BaSe2Zn(101) in P4_2/m, 8.5 Å film / DFT-LDA (remark: doubtful: it includes the strain energy of another functional's geometry) / surface energy 0.47 J/m²
Cd3S2Se(010) in Fdd2, 12.5 Å film / HSE06 hybrid DFT / computed smallest direct gap 2.306 eV
BaSr8Ca4, (100) film, about 7 Å thick (on the ordered crystal's own axes), with Na for the outermost Ca / HSE06 hybrid DFT / computed band gap 0.00 eV
rock-salt SnTe in Fm-3m, Ir substituting for Sn, 1 in 16 / HSE06 hybrid DFT (remark: doubtful: a hybrid seldom loses a moment, so this one has probably kept a false state from its start) / computed gap between filled and empty levels 0.000 eV / net spin moment of the cell 0.000 μB / largest spin moment on one atom 0.000 μB
CrMoN4Nb2 in C2/m, neutral N self-interstitial (N_i), 32-atom cell / r2SCAN+rVV10 / density of states within about 0.4 eV of the Fermi level 0.194 states/eV per atom / net spin moment of the cell 0.071 μB / largest spin moment on one atom 2.309 μB
Ru2Y3Zn(110) in P4/mmm, 9.6 Å film / r2SCAN+SOC (remark: doubtful) / density of states within about 0.2 eV of the Fermi level 0.756 states/eV per atom
CNi6Zn2(111) in Fm-3m, 4.2 Å film / HSE06 hybrid DFT / computed band gap 0.00 eV
Sr2Zn6In in P-3m1 / HSE06 hybrid DFT / density of states within about 0.4 eV of the Fermi level 0.386 states/eV per atom
Al5Au5Sr2 in Pmmm / DFT (PBEsol) / density of states within about 0.4 eV of the Fermi level 0.379 states/eV per atom
Mn2Ni3Si in P63/mmc, Ge substituting for Si, 1 in 6 / DFT (PBEsol) / lattice constant a 4.705 Å / lattice constant c 7.290 Å / mean distance from the doped site to its 6 nearest neighbours 2.337 Å / change in volume per atom 0.753 %
CdNbO6V in Amm2 / DFT (PBEsol) / volume 18.5 Å³ per atom
Y2TiPt3Al4 in P-4m2, neutral Y-on-Pt antisite (5-fold site), 30-atom cell / HSE06 hybrid DFT / density of states within about 0.4 eV of the Fermi level 0.458 states/eV per atom